Computed values

Task: estimate the r²SCAN result for Ta2VSb in Ama2.
Answer: volume-specific absorption cross-section σ_abs/V of a small sphere in H₂O (400–700 nm) 11 μm²/μm³ and volume-specific absorption cross-section σ_abs/V of a small sphere in H₂O (700–1350 nm) 3.7 μm²/μm³

Task: estimate the r²SCAN result for FeCuZn4 in Cmmm.
Answer: volume-specific absorption cross-section σ_abs/V of a small sphere in H₂O (400–700 nm) 13 μm²/μm³ and volume-specific absorption cross-section σ_abs/V of a small sphere in H₂O (700–1350 nm) 6.1 μm²/μm³

Task: estimate the r²SCAN result for PtAu6Zn10 in P-31m.
Answer: volume-specific absorption cross-section σ_abs/V of a small sphere in H₂O (400–700 nm) 15 μm²/μm³ and volume-specific absorption cross-section σ_abs/V of a small sphere in H₂O (700–1350 nm) 2.4 μm²/μm³

Q: What does r²SCAN give for Sc6Ni5Cu in Cmmm?
A: The volume-specific absorption cross-section σ_abs/V of a small sphere in H₂O (400–700 nm) is 22 μm²/μm³ and the volume-specific absorption cross-section σ_abs/V of a small sphere in H₂O (700–1350 nm) is 9.4 μm²/μm³.

Task: estimate the r²SCAN result for Y8GeAs4S3 in R-3m.
Answer: volume-specific absorption cross-section σ_abs/V of a small sphere in H₂O (400–700 nm) 12 μm²/μm³ and volume-specific absorption cross-section σ_abs/V of a small sphere in H₂O (700–1350 nm) 13 μm²/μm³

Task: estimate the r²SCAN result for CaZnSi in P63/mmc.
Answer: volume-specific absorption cross-section σ_abs/V of a small sphere in H₂O (400–700 nm) 16 μm²/μm³ and volume-specific absorption cross-section σ_abs/V of a small sphere in H₂O (700–1350 nm) 5.7 μm²/μm³

Q: What does r²SCAN give for Mg5Au2Bi2 in Cmce?
A: The volume-specific absorption cross-section σ_abs/V of a small sphere in H₂O (400–700 nm) is 13 μm²/μm³ and the volume-specific absorption cross-section σ_abs/V of a small sphere in H₂O (700–1350 nm) is 3.9 μm²/μm³.

Task: estimate the r²SCAN result for Sc2HfRh9 in P4/mmm.
Answer: volume-specific absorption cross-section σ_abs/V of a small sphere in H₂O (400–700 nm) 15 μm²/μm³ and volume-specific absorption cross-section σ_abs/V of a small sphere in H₂O (700–1350 nm) 2.3 μm²/μm³